Calculated properties

C6H6O8N4 (space group No. 2); diffusion Monte Carlo on cohesion (with LDA's fixed nodes); E_coh (DMC): 4.41 eV atom⁻¹